{"formula": "WN", "sg": "Pm-3m", "case": "S migration by the interstitial mechanism, at rest S takes a site of N and pushes that atom out, at the highest saddle for diffusion in three dimensions, S next to 5 N and 4 W, host N displaced off the lattice sites", "xc": "DFT-r2SCAN", "S vibrational energy ħω (lowest of three modes, frozen host lattice) [meV]": 34, "S vibrational energy ħω (middle of three modes, frozen host lattice) [meV]": 45, "energy of the highest of the three local vibrational modes of S in a frozen host lattice [meV]": 47}